Computed values

According to mBEEF, a Hg-for-Al substitution (Hg_Al) (site 1 of 2) in Ta2Ru5Al3 (P-1) (1/9 substitution) (remark: doubtful: it includes the strain energy of another functional's geometry) has a substitution energy of 3.8 eV.

According to r2SCAN, a P-for-S substitution (P_S) (site 3 of 5) in a sheet of Hf2Zr2S5Te3 (1/15 substitution) (remark: doubtful) has a substitution energy of 2.1 eV.

At the PBEsol level, a P-for-Se substitution (P_Se) (next to 3 Ca and 3 La) in Ca2LaSe3 (P-3m1) (1/12 substitution) shows a substitution energy of 0.8 eV.

According to r2SCAN, Sb substituting for Sn in GeSiCSn (Pmc21) (1 in 8) has a substitution energy of 0.9 eV.

According to OFR2, a Cd-for-Ag substitution (Cd_Ag) (site 13 of 17) in Ag17Cu3 (P1) (1/34 substitution) (remark: doubtful: it includes the strain energy of another functional's geometry) has a substitution energy of -0.2 eV.

At the mBEEF level, Ge substituting for C (site 3 of 3) in Sn3Si4C3 (P1) (1 in 9) (remark: doubtful: it includes the strain energy of another functional's geometry) shows a substitution energy of -0.3 eV.

According to r2SCAN-L, a Sn-for-Si substitution (Sn_Si) in Ta2Si (I4/mcm) (1/8 substitution) has a substitution energy of 3.1 eV.

At the PET-OMat-S (machine-learned potential) level, a N-for-C substitution (N_C) in Mo4InGeC2 (P-6m2) (1/8 substitution) shows a substitution energy of 0.0 eV.

At the PBEsol level, an As-for-Te substitution (As_Te) (next to 2 Hg and 2 Zn) in HgZn3Te4 (Pmm2) (1/16 substitution) (remark: doubtful) shows a substitution energy of 0.8 eV.

According to r2SCAN, a Ge-for-P substitution (Ge_P) in In4PAs2Sb (P-4m2) (1/4 substitution) has a substitution energy of 1.3 eV.

At the PBEsol level, N substituting for C (site 2 of 2) in Si8C7Ge (F-43m) (1 in 28) (remark: doubtful) shows a substitution energy of -0.6 eV.

According to r2SCAN, a Hg-for-Ag substitution (Hg_Ag) (site 2 of 2) in BaAg2SnS3Se (P1) (1/8 substitution) has a substitution energy of 1.0 eV.

According to LDA, a Hf-for-Y substitution (Hf_Y) in YRhZn4 (F-43m) (1/4 substitution) (remark: doubtful: it includes the strain energy of another functional's geometry) has a substitution energy of 1.0 eV.

According to r2SCAN, Al substituting for Si in Hf2ZrSiC4 (P3m1) (1 in 4) has a substitution energy of 0.3 eV.

At the r2SCAN+SOC level, Ge substituting for C (site 1 of 3) in Nb6C3N (R3) (1 in 12) shows a substitution energy of 3.5 eV.

At the optB86b-vdW level, a Te-for-As substitution (Te_As) (site 5 of 7) in InGa6As7 (Cm) (1/21 substitution) (remark: doubtful: it includes the strain energy of another functional's geometry) shows a substitution energy of 0.4 eV.

According to rVV10, a Co-for-Hf substitution (Co_Hf) (10-fold site) in Hf3Te2 (I4/mmm) (1/15 substitution) has a substitution energy of 1.0 eV.

At the PBEsol level, a Te-for-As substitution (Te_As) (site 3 of 3) in InGa5PAs5 (P2) (1/10 substitution) (remark: doubtful) shows a substitution energy of 0.7 eV.

At the r2SCAN+SOC level, a Pb-for-Cu substitution (Pb_Cu) in L12 PtCu3 (1/24 substitution) (remark: doubtful: it includes the strain energy of another functional's geometry) shows a substitution energy of 0.8 eV.

According to HSE06, a Nb-for-Sc substitution (Nb_Sc) in Sc2RuPd (P4/mmm) (1/16 substitution) has a substitution energy of 1.2 eV.

According to r2SCAN, an Al-for-Ge substitution (Al_Ge) (site 1 of 3) in Ge5Si7 (P2) (1/10 substitution) has a substitution energy of 0.7 eV.

According to r2SCAN, a Ge-for-C substitution (Ge_C) (site 6 of 6) in Ta2NbSi3C6 (P3m1) (1/24 substitution) has a substitution energy of 3.0 eV.

At the LDA level, a Sb-for-P substitution (Sb_P) (4-fold site) in Sr2Cu4GeP3 (P-4m2) (1/12 substitution) (remark: doubtful: it includes the strain energy of another functional's geometry) shows a substitution energy of 0.6 eV.

According to PBEsol, an Al-for-Ge substitution (Al_Ge) in SrCd2Ge2 (I4/mmm) (1/10 substitution) has a substitution energy of 0.1 eV.